Simulation summary

When O at the Σ3 (111)[1-10] symmetric tilt grain boundary in bcc Mo (interstitial, 2.91 solute atoms per nm²) is calculated with r²SCAN + Landauer transport (remark: this method missed its lab check on pure metals' clean boundaries; may not be converged), the change in specific resistance relative to the clean grain boundary is -0.006 fΩ m², the RA is 0.778 fΩ m², the electron reflection coefficient R (mean) is 48.5 % and the Landauer conductance per unit cross-sectional area is 0.6237 ×10¹⁵ S/m².